According to DFT-r2SCAN, InSn3 (space group I4/mmm) has a mean Bader basin volume (In) of 24.9 Å³ and a mean Bader basin volume (Sn) of 27.8 Å³.
At the DFT-r2SCAN level, IrNi2 (space group Cm) shows a mean Bader basin volume (Ni) of 10.4 Å³ and a mean Bader basin volume (Ir) of 15.4 Å³.
According to r²SCAN+rVV10, P2S6ScTl (space group Fdd2) has a mean Bader basin volume (Tl) of 31.4 Å³, a mean Bader basin volume (Sc) of 10.2 Å³, a mean Bader basin volume (P) of 11.1 Å³ and a mean Bader basin volume (S) of 32.4 Å³.
According to r²SCAN+U, CuNi2Fe3(PO4)6 (space group R3) has a mean Bader basin volume (Cu) of 7.6 Å³, a mean Bader basin volume (Ni) of 10.0 Å³, a mean Bader basin volume (Fe) of 7.3 Å³, a mean Bader basin volume (P) of 2.8 Å³ and a mean Bader basin volume (O) of 14.8 Å³.
At the DFT-r2SCAN level, Ga3NiV12 (space group Pmmm) shows a mean Bader basin volume (V) of 12.1 Å³, a mean Bader basin volume (Ni) of 16.2 Å³ and a mean Bader basin volume (Ga) of 17.1 Å³.
At the r²SCAN+rVV10 level, Ni2Sb2Ta (space group Pnma) shows a mean Bader basin volume (Ta) of 13.7 Å³, a mean Bader basin volume (Ni) of 13.2 Å³ and a mean Bader basin volume (Sb) of 27.7 Å³.
At the DFT-r2SCAN level, BaAuGaGe2 (space group I-4m2) shows a mean Bader basin volume (Ba) of 25.6 Å³, a mean Bader basin volume (Au) of 25.3 Å³, a mean Bader basin volume (Ga) of 19.1 Å³ and a mean Bader basin volume (Ge) of 21.9 Å³.
At the DFT-r2SCAN level, Co2Fe (space group P2/m) shows a mean Bader basin volume (Fe) of 11.0 Å³ and a mean Bader basin volume (Co) of 11.4 Å³.
According to DFT-r2SCAN, K3O6Rh2 (space group R-3) has a mean Bader basin volume (K) of 20.0 Å³, a mean Bader basin volume (Rh) of 11.0 Å³ and a mean Bader basin volume (O) of 15.4 Å³.
According to DFT-r2SCAN, Y5RhPd2 (space group Pbam) has a mean Bader basin volume (Y) of 18.1 Å³, a mean Bader basin volume (Rh) of 36.7 Å³ and a mean Bader basin volume (Pd) of 36.0 Å³.
According to r²SCAN+rVV10, C7H10F6O3 (space group P21) has a mean Bader basin volume (C) of 5.8 Å³, a mean Bader basin volume (H) of 4.8 Å³, a mean Bader basin volume (O) of 15.6 Å³ and a mean Bader basin volume (F) of 14.9 Å³.
According to r²SCAN+U, T′-phase neodymium copper oxide has a mean Bader basin volume (Nd) of 15.9 Å³, a mean Bader basin volume (Cu) of 12.1 Å³ and a mean Bader basin volume (O) of 13.0 Å³.
At the DFT-r2SCAN level, Ag2Sn2Y (space group P4/nmm) shows a mean Bader basin volume (Y) of 18.9 Å³, a mean Bader basin volume (Ag) of 23.0 Å³ and a mean Bader basin volume (Sn) of 26.6 Å³.
According to r²SCAN+rVV10, C13H18BrNO (space group P21) has a mean Bader basin volume (C) of 9.2 Å³, a mean Bader basin volume (H) of 6.5 Å³, a mean Bader basin volume (O) of 15.0 Å³, a mean Bader basin volume (N) of 9.4 Å³ and a mean Bader basin volume (Br) of 38.8 Å³.
According to DFT-r2SCAN, Zr4C2BiS (space group P-6m2) has a mean Bader basin volume (Zr) of 13.6 Å³, a mean Bader basin volume (C) of 15.4 Å³, a mean Bader basin volume (Bi) of 30.4 Å³ and a mean Bader basin volume (S) of 21.6 Å³.
According to r²SCAN+U, FeO12P4 (space group Pnma) has a mean Bader basin volume (Fe) of 7.5 Å³, a mean Bader basin volume (P) of 2.9 Å³ and a mean Bader basin volume (O) of 16.2 Å³.